* monoclinic CsAuTe$_{3}$ (C2/c, no. 15): r²SCAN+rVV10 C11 37.8 GPa, C12 11.4 GPa, C13 18.3 GPa, C22 21.7 GPa, C23 11.6 GPa, C33 29.1 GPa
* CaY2MgO (P4/mmm): r2SCAN interband part of Im ε(ω) at a photon energy of 0.5 eV 33, interband part of Im ε(ω) at a photon energy of 0.75 eV 25, interband part of Im ε(ω) at a photon energy of 1 eV 23, interband part of Im ε(ω) at a photon energy of 1.25 eV 21, interband part of Im ε(ω) at a photon energy of 1.5 eV 12, interband part of Im ε(ω) at a photon energy of 2 eV 17